Computed values

With r2SCAN meta-GGA, we obtain for V_O + 2 F near the m-HfO₂(001)/a-SiO₂ interface (5.9 Å into the monoclinic HfO2 from interface 1) (remark: one site in one model; its depth differs with its charge; not checked against measurements) a binding energy (positive if bound) relative to 2 free F atoms (Fermi level at the CBM of monoclinic HfO2) of 12.06 eV.